DFT results

α-Ga4GeO8 in C2/m, N at the O position, site 4i at 0.11 0 0.7; r²SCAN with HSE06 band edges; emission width at 300 K (hole capture at charge -1) 0.63 eV
calcium hafnium zirconium oxide Ca2HfZrO6 in P21/c, vanadium at the Hf position; r²SCAN with HSE06 band edges; emission width at 300 K (electron capture at charge +1) 0.66 eV
Si5O(PO4)6 (silicon oxide phosphate) in R-3, N at the O position, site 18f at 0.02 0.82 0.41; r²SCAN with HSE06 band edges; emission width at 300 K (electron capture at charge 0) 0.94 eV
ScBaRbSi3O9 in P21/c, Rb monovacancy; r²SCAN with HSE06 band edges (remark: further charges may be stable); emission width at 300 K (electron capture at charge 0) 0.80 eV